Computed values

Within HSE03+SOC, tetragonal Ca-Y-Rh compound CaYRh2 (P4/mmm) (remark: doubtful) is found to have a density of states within about 0.2 eV of the Fermi energy of 0.364 states/eV per atom and an average Fermi velocity of 6.260 10⁵ m/s.